First-principles data

Compound, Symmetry, System, Theory, Remark, Result
CO2 phase III, -, at 2 GPa, OFR2, -, direction-averaged hole mass m_h (harmonic mean) 2.592 m_0
C19H14F6N2, P-1, -, DFT (LDA), doubtful: the cell isn't fully relaxed, direction-averaged hole mass m_h (harmonic mean) 3.823 m_0
rhombohedral CdMn3O4, R-3m, -, DFT-HSE06, -, direction-averaged hole mass m_h (harmonic mean) 0.914 m_0; maximum atom-resolved spin moment 4.285 Bohr magnetons
C17H22B10, P-1, at 1 GPa, AK13, doubtful, direction-averaged hole mass m_h (harmonic mean) 6.295 m_0
CaO, -, -3.6% biaxial strain in the (110) plane, DFT-r2SCAN, -, direction-averaged hole mass m_h (harmonic mean) 0.874 m_0; ΔE vs. the undeformed cell 30.02 meV per atom; mean in-plane stress σ_∥ (positive = tensile) -10.16 GPa
orthorhombic ScBN2, Pmma, -, r2SCAN+rVV10, -, direction-averaged hole mass m_h (harmonic mean) 0.595 m_0
CaAg2SnSe4, I-42m, -, mBJ, -, direction-averaged hole mass m_h (harmonic mean) 0.637 m_0
Sr3Al2O6, I4/mmm, -1.2% biaxial strain in the (100) plane, DFT-r2SCAN, -, direction-averaged hole mass m_h (harmonic mean) 1.083 m_0; ΔE vs. the undeformed cell 2.419 meV per atom; mean in-plane stress σ_∥ (positive = tensile) -2.393 GPa
CH4N2O, P21212, at 2 GPa, PBEsol+D3(BJ), -, direction-averaged hole mass m_h (harmonic mean) 3.155 m_0
monoclinic CdLi2GeSe3Te, Cm, -, SOGGA, doubtful, direction-averaged hole mass m_h (harmonic mean) 0.385 m_0
monoclinic TiZrThO6, Cm, -1.6% uniaxial strain along [100], r2SCAN+rVV10, -, direction-averaged hole mass m_h (harmonic mean) 1.542 m_0; ΔE vs. the undeformed cell 1.620 meV per atom; uniaxial tensile stress (negative in compression) -2.322 GPa
monoclinic C28H16N2, C2/c, -, r2SCAN+D3(BJ), doubtful, direction-averaged hole mass m_h (harmonic mean) 4.683 m_0